crystal & space group & system & functional & remark & result \\
\hline
GeNi$_{2}$(100) surface & Pnma & - & r²SCAN & on (100), C next to Ni, O to Ge and Ni & barrier to splitting adsorbed CO2 in r2SCAN 1.18 eV; barrier to splitting gaseous CO2 in r2SCAN 0.831 eV; energy of CO2's fragments side by side in r2SCAN -0.48 eV; transition-state energy for splitting CO2 in r2SCAN 0.83 eV \\
AuGa & Pnma & (011) surface & r²SCAN & on (011), next to Ga & barrier to splitting adsorbed CO2 in r2SCAN 1.48 eV; barrier to splitting gaseous CO2 in r2SCAN 1.375 eV; transition-state energy for splitting CO2 in r2SCAN 1.37 eV \\
BaCu$_{2}$In$_{5}$(103) surface & Immm & - & r²SCAN & on (103), C next to Ba and Cu, O to Ba and In & barrier to splitting adsorbed CO2 in r2SCAN 0.90 eV; barrier to splitting gaseous CO2 in r2SCAN 0.619 eV; transition-state energy for splitting CO2 in r2SCAN 0.62 eV \\
TaZnAl & Amm2 & (100) surface & r²SCAN & on the Ta side of (100), C next to Ta, O to Al and Ta & barrier to splitting adsorbed CO2 in r2SCAN 0.18 eV; energy of CO2's fragments side by side in r2SCAN -2.56 eV; transition-state energy for splitting CO2 in r2SCAN -1.81 eV \\